DFT results

crystal & symmetry & theory & remark & ΔE_mix vs. P4/mmm VRuPt2 and P4/mmm VRuCo2 [meV/atom] \\
\hline
V2Ru2CoPt3 & Fmmm & DFT (PBEsol) & doubtful: the cell and its end members may not have kept one structure & 0.155 \\